Q: What does HSE06 give for monoclinic Ba2Hf3O8 (C2/m)?
A: The theoretical band gap is 5.70 eV.

Q: What does r²SCAN+U give for triclinic WMoO6 (P-1)?
A: The theoretical band gap is 2.07 eV.